Computed values

Compound, Case, Method, Remark, Result
amorphous InGaZnO4 with 6.9 OH per nm², "Cl atom (in Cl3HOTa; bonded to Ta) of the adsorbed product of the step O-TaCl4* + H2O → O-TaCl3(OH)* + HCl (earlier: TaCl5 binds at O-H and loses Cl as HCl), coverage 0.86 per nm²", HSE06 ΔSCF on r2SCAN+rVV10 geometries, "not checked against measurements; one small patch, and a learned potential made the glass; the surface is metastable, as it has a lower form; the product may have lower forms", "core-level Cl 2p3/2 binding-energy shift relative to Cl bonded to Ta in gaseous TaCl₅, a mean over 5 such atoms -1.88 eV"
bare Ge(100) in the p(2×2) buckled-dimer reconstruction, "Cl atom (in Cl2P; bonded to P; one of 2 alike) of reacted PCl3 (split into Cl2P (on Ge) and Cl (on Ge)), adsorbate coverage of 0.78 per nm²", PBEsol ΔSCF on r2SCAN+rVV10 geometries, "not checked against measurements; other products may be lower; less sure, as electrons probably drifted into a level that the hole pulls down", ΔBE(Cl 2p3/2) vs. Cl bonded to P in PCl₃(g) -2.26 eV
amorphous HfO2 with 6.7 OH per nm², "Cl atom (in Cl4Ta; bonded to Ta; one of 2 alike) of the adsorbed product of the step O-H* + TaCl5 → O-TaCl4* + HCl, coverage 0.84 per nm²", PBEsol ΔSCF on r2SCAN+rVV10 geometries, "not checked against measurements; one small patch, and a learned potential made the glass; the product may have lower forms", "core-level Cl 2p3/2 binding-energy shift relative to Cl bonded to Ta in gaseous TaCl₅, a mean over 5 such atoms -2.53 eV"
"zinc-blende ZnS(110) at 1 ML H₂S (one per top Zn), a third of it split into SH and H", "Cl atom (in Cl4Hf; bonded to Hf; Cl-Hf 2.34 Å; one of 2 alike) of reacted HfCl4 (turned into Cl4H2HfS (with H2S from the slab, on S and Zn)), adsorbate coverage of 0.82 per nm²", HSE06 ΔSCF on r2SCAN+rVV10 geometries, "not checked against measurements; the surface is metastable, as it has a lower form; other products may be lower", ΔBE(Cl 2p3/2) vs. Cl bonded to Hf in HfCl₄(g) -2.54 eV
amorphous Al2O3 with 7.2 OH per nm², "Cl atom (bonded to Mo; accepting 2 H bonds from O; one of 4 alike) of intact adsorbed MoCl5, coverage 0.90 per nm²", PBEsol ΔSCF on r2SCAN+rVV10 geometries, "not checked against measurements; one small patch, and a learned potential made the glass; the surface is metastable, as it has a lower form", ΔBE(Cl 2p3/2) vs. Cl bonded to H in HCl(g) -3.66 eV
bare rutile-phase TiO₂ (110) substrate, "Cl atom (in Cl3Ti; bonded to Ti) of the adsorbed product of the step TiCl4 → TiCl3* + Cl*, adsorbate coverage of 0.87 per nm²", HSE06 ΔSCF on r2SCAN+rVV10 geometries, not checked against measurements; the product may have lower forms, ΔBE(Cl 2p3/2) vs. Cl bonded to Ti in TiCl₄(g) -1.82 eV
"Si(100)-(2×1), with one OH and one H on each dimer, and every OH on the same side of the row", "Cl atom (bonded to Nb; Cl-Nb 2.33 Å; one of 4 alike) of intact adsorbed NbCl5, coverage 0.85 per nm²", HSE06 ΔSCF on r2SCAN+rVV10 geometries, "not checked against measurements; the surface is metastable, as it has a lower form; less sure, as electrons probably drifted into a level that the hole pulls down", "core-level Cl 2p3/2 binding-energy shift relative to Cl bonded to Nb in gaseous NbCl₅, a mean over 5 such atoms -2.45 eV"
"Ir(111), with a quarter layer of O in fcc hollows (2×2)", "Cl atom (bonded to Si) of intact adsorbed SiCl2, coverage 0.98 per nm²", RPBE ΔSCF on r2SCAN+rVV10 geometries, not checked against measurements; a bond of the surface opens, Cl 2p3/2 binding energy shift relative to Cl bonded to Si in gas-phase SiCl₂ (work function of the adsorbate-free surface added) -1.74 eV
bare Cu₂O(111) surface, "Cl atom (in Cl4Si2; bonded to Si; one of 3 alike) of reacted Si2Cl6 (split into Cl4Si2 (on Cu and O) and 2 × Cl (on Cu)), adsorbate coverage of 0.81 per nm²", PBEsol ΔSCF on r2SCAN+rVV10 geometries, "not checked against measurements; another termination may be more stable; the surface is metastable, as it has a lower form; other products may be lower", ΔBE(Cl 2p3/2) vs. Cl bonded to Si in Si₂Cl₆(g) -1.59 eV
"bare α-quartz SiO₂(0001), closed by siloxane bridges", "Cl atom (bonded to Si of the surface) of the adsorbed product of the step HfCl4 → HfCl3* + Cl*, adsorbate coverage of 0.70 per nm²", PBEsol ΔSCF on r2SCAN+rVV10 geometries, not checked against measurements; the product may have lower forms, ΔBE(Cl 2p3/2) vs. Cl bonded to Hf in HfCl₄(g) -0.54 eV
adsorbate-free (111) surface of CoSi₂ with Si/Co/Si as its top three atomic layers, "Cl atom (in Cl3Ta; bonded to Ta, and to Si of the surface) of reacted TaCl5 (split into Cl3Ta (on Co and Si), Cl (on Si) and Cl (on Co and Si)), adsorbate coverage of 0.91 per nm²", RPBE ΔSCF on r2SCAN+rVV10 geometries, not checked against measurements; other products may be lower, "ΔE_B(Cl 2p3/2) + Φ(adsorbate-free surface), relative to the average over 5 Cl bonded to Ta in gaseous TaCl₅ -2.15 eV"
amorphous Ta2O5 with 4.7 OH per nm², "Cl atom (bonded to Ta of the surface) of reacted SiH2Cl2 (split into ClH2Si (on O) and Cl (on Ta)), coverage 0.79 per nm²", HSE06 ΔSCF on r2SCAN+rVV10 geometries, "not checked against measurements; one small patch, and a learned potential made the glass; the surface is metastable, as it has a lower form; other products may be lower", ΔBE(Cl 2p3/2) vs. Cl bonded to Si in SiH₂Cl₂(g) -3.80 eV
"hydroxylated β-Ga₂O₃(010) (5.8 terminal OH/nm², 5.8 bridging OH/nm²)", "Cl atom (in Cl3Zr; bonded to Zr; one of 2 alike) of the adsorbed product of the step O-H* + ZrCl4 → O-ZrCl3* + HCl, adsorbate coverage of 0.73 per nm²", HSE06 ΔSCF on r2SCAN+rVV10 geometries, not checked against measurements; the product may have lower forms, ΔBE(Cl 2p3/2) vs. Cl bonded to Zr in ZrCl₄(g) -2.71 eV
"fluorinated wurtzite ZnO(10-10), with 11.9 F per nm²", "Cl atom (bonded to Si, and to Zn of the surface) of intact adsorbed SiMe3Cl, coverage 0.75 per nm²", PBEsol ΔSCF on r2SCAN+rVV10 geometries, "not checked against measurements; the surface is metastable, as it has a lower form; at best metastable, as a reacted form is lower; a bond of the surface opens", Cl 2p3/2 binding energy shift relative to Cl bonded to Si in gas-phase trimethylchlorosilane 1.22 eV
adsorbate-free W (110) facet, "Cl atom (bonded to Si; one of 2 alike) of intact adsorbed Si2Cl6, adsorbate coverage of 0.88 per nm²", PBEsol ΔSCF on r2SCAN+rVV10 geometries, "not checked against measurements; at best metastable, as a reacted form is lower; a charge-transfer final state, so the main line may lie higher", Cl 2p3/2 binding energy shift relative to Cl bonded to Si in gas-phase Si₂Cl₆ (work function of the adsorbate-free surface added) -1.06 eV
adsorbate-free Cu (110) facet, "Cl atom (bonded to 2 Cu of the surface) of the adsorbed product of the step MoO2Cl2 → MoO2Cl* + Cl*, adsorbate coverage of 0.93 per nm²", r2SCAN ΔSCF on r2SCAN+rVV10 geometries, not checked against measurements; not fully relaxed in its magnetic state; the product may have lower forms, "Cl 2p3/2 binding energy shift relative to Cl bonded to Mo in gas-phase MoO₂Cl₂ (work function of the adsorbate-free surface added) -4.02 eV; Cl 2p3/2 BE shift, initial-state part (adsorbate-free surface WF added, reference: Cl bonded to Mo in gas-phase MoO₂Cl₂) -1.45 eV; Cl 2p3/2 BE shift due to final-state effects, referenced to Cl bound to Mo in MoO₂Cl₂ vapor (WF of the adsorbate-free surface added to the BE) -2.57 eV"
adsorbate-free Rh (111) facet, "Cl atom (in Cl2OW; bonded to W, and to Rh of the surface) of reacted WOCl4 (split into Cl2OW (on Rh) and 2 × Cl (on Rh)), adsorbate coverage of 1.01 per nm²", r2SCAN ΔSCF on r2SCAN+rVV10 geometries, not checked against measurements; other products may be lower, "Cl 2p3/2 binding energy shift relative to Cl bonded to W in gas-phase WOCl₄ (work function of the adsorbate-free surface added) -2.05 eV; Cl 2p3/2 BE shift, initial-state part (adsorbate-free surface WF added, reference: Cl bonded to W in gas-phase WOCl₄) 0.62 eV; Cl 2p3/2 BE shift due to final-state effects, referenced to Cl bound to W in WOCl₄ vapor (WF of the adsorbate-free surface added to the BE) -2.67 eV"
"amorphous Si₃N₄ surface with F and NH densities of 4.3 and 4.3 nm⁻², respectively", "Cl atom (bonded to B; one of 3 alike) of intact adsorbed BCl3, adsorbate coverage of 0.86 per nm²", PBEsol ΔSCF on r2SCAN+rVV10 geometries, "not checked against measurements; one small patch, and a learned potential made the glass; the surface is metastable, as it has a lower form", ΔBE(Cl 2p3/2) vs. Cl bonded to B in BCl₃(g) -3.22 eV
"bare NiSi(010), in the setting Pnma, whose b is the shortest axis", "Cl atom (bonded to Si of the surface) of reacted NbCl5 (split into Cl3Nb (on Ni and Si), Cl (on Si) and Cl (on Ni and Si)), coverage 0.89 per nm²", PBEsol ΔSCF on r2SCAN+rVV10 geometries, "not checked against measurements; the thin slab distorts; the surface is metastable, as it has a lower form; other products may be lower", "ΔE_B(Cl 2p3/2) + Φ(adsorbate-free surface), relative to the average over 5 Cl bonded to Nb in gaseous NbCl₅ -2.72 eV"
"p(2×1)-O/Mo(110) (0.5 ML, threefold hollow)", "Cl atom (in Cl4W; bonded to W, and to 2 Mo of the surface) of reacted WCl5 (split into Cl4W (on Mo and O) and Cl (on Mo)), adsorbate coverage of 0.89 per nm²", RPBE ΔSCF on r2SCAN+rVV10 geometries, not checked against measurements; other products may be lower, Cl 2p3/2 binding energy shift relative to Cl bonded to H in gas-phase HCl (work function of the adsorbate-free surface added) -3.40 eV